* AgMo2(PO4)3 in C2/c: r2SCAN+rVV10 largest local moment 1.07 μ_B, μ_0M_s 0.00 T
* In2HfBr6 in Fm-3m: HSE06 with spin-orbit coupling minimum direct gap minus fundamental gap from HSE06 with spin-orbit coupling 0.13 eV, decrease in the HSE06 bandgap on including SOC 0.08 eV
* lanthanum ruthenium rhodium silicide (La10Ru7Rh3Si10) in P-4m2: DFT-r2SCAN average volume per atom 21.5 Å^3/atom
* Zr16Co2As17 in P-3m1: DFT-r2SCAN average volume per atom 19.8 Å^3/atom
* BaSn2Bi in P4/mmm: r2SCAN+rVV10 net spin moment 0.00 μB per atom
* (100)-oriented antiperovskite Ni3ZnN surface, sites: 1: RPA, on RPBE's structures ΔE_H* (RPA) -0.48 eV
* Li47TcO23N in Pm: DFT-r2SCAN E_form -1.74 eV/atom
* intermetallic Ti5TaBi2 in P4/mmm, face: (0 0 1): DFT-r2SCAN weighted surface energy of the Wulff shape 1.14 J/m², proportion of the equilibrium particle surface occupied by the dominant facet type 45 %, flatness of the Wulff construction 1.21, elongation ratio of the Wulff shape 1, formation energy at a particle size of 5 nm 0.063 eV/atom, area fraction of {001} facets in the Wulff shape 33 %